La2GeSi2 in Cmcm by r²SCAN, for the best-conducting or the mean polarisation (remark: above a zero of ε1 at 2.42 eV that is too damped to count) -> energy of the lowest plasmon for the best-conducting or the mean polarisation 13.62 eV